DFT results

Calculations on neutral V(Sc) in PtRhScY (P4mm) (32-atom cell) with HISS yield an electronic DOS in a window of about ±0.4 eV centered on the Fermi energy of 0.379 states/eV per atom.

Calculations on neutral S(i) in CoAsS (cobalt arsenic sulfide) (Pmn21) (24-atom cell) with DFT-PBEsol yield an electronic DOS in a window of about ±0.4 eV centered on the Fermi energy of 0.355 states/eV per atom, a DOS spin polarization near E_F of -4.02 %, a M_tot per cell of 0.616 Bohr magnetons and a maximum site-projected spin moment of 0.395 Bohr magnetons.

With DFT-r2SCAN, we obtain for Ag(Pt) in NiPt4Co4 (I4/mmm) (1 in 12) an electronic DOS in a window of about ±0.4 eV centered on the Fermi energy of 0.852 states/eV per atom, a DOS spin polarization near E_F of -55.96 %, a M_tot per cell of 29.41 Bohr magnetons and a maximum site-projected spin moment of 2.044 Bohr magnetons.

With DFT-PBEsol, we obtain for In(Y) (17-fold site) in YSi3 (I4/mmm) (1 in 8) an electronic DOS in a window of about ±0.4 eV centered on the Fermi energy of 0.367 states/eV per atom.

Calculations on GaAl5Ag3Pd3La3 (P2) (far pair) with r²SCAN+D3(BJ) yield an electronic DOS in a window of about ±0.4 eV centered on the Fermi energy of 0.604 states/eV per atom.

With DFT-r2SCAN, we obtain for V5W2Cr (I4/mmm) an electronic DOS in a window of about ±0.4 eV centered on the Fermi energy of 1.103 states/eV per atom.

With DFT-PBEsol, we obtain for Al(Sn) in ordered Sn0.5Si0.5C (R3m) (1 in 7) an electronic DOS in a window of about ±0.4 eV centered on the Fermi energy of 0.125 states/eV per atom.

Calculations on ordered Hf0.25Zr1.75Au2In (Amm2) with DFT-r2SCAN yield an electronic DOS in a window of about ±0.4 eV centered on the Fermi energy of 0.552 states/eV per atom, a shear modulus (VRH average) of 60.18 GPa, a Hill Young's modulus E_H of 157.5 GPa, a mixing energy relative to Hf2Au2In and Zr2Au2In in the P42/mnm structure of 0.148 meV per atom, an isotropic Poisson ratio (VRH) of 0.309 and a polycrystalline longitudinal elastic wave velocity v_l of 4.316 km s⁻¹.

Calculations on Sr3Pd7Si2 (C2/m) with DFT-r2SCAN yield an electronic DOS in a window of about ±0.4 eV centered on the Fermi energy of 0.375 states/eV per atom.

With HSEsol, we obtain for a neutral Nb vacancy (14-fold site) in Nb3VRu4 (P4/mmm) (32-atom cell) an electronic DOS in a window of about ±0.4 eV centered on the Fermi energy of 0.535 states/eV per atom.

With DFT-r2SCAN, we obtain for Pt(Au) (next to 6 Au and 8 La) in Au3La2 (I4/mmm) (1 in 15) an electronic DOS in a window of about ±0.4 eV centered on the Fermi energy of 0.576 states/eV per atom.

Calculations on neutral V(As) (next to 1 As and 3 Pt) in AuPt3As8 (R-3) (24-atom cell) with DFT (LDA) yield an electronic DOS in a window of about ±0.4 eV centered on the Fermi energy of 0.313 states/eV per atom.